Simulation summary

* dried a-SiO₂ with strained, exposed Si atoms and 1.4 free OH groups per nm², C atom (in C4H10O3P; bonded to 2 H, C and P) of reacted BuPO3H2 (split into C4H10O3P (on Si) and H (on O)), surface coverage 0.69 nm⁻²: PBEsol ΔSCF on r2SCAN+rVV10 geometries (remark: not checked against measurements; one small patch, and a learned potential made the glass; the surface is metastable, as it has a lower form; other products may be lower) core-level C 1s binding-energy shift (relative to C bonded to 2 H, C and P in gaseous BuPO3H2) 0.22 eV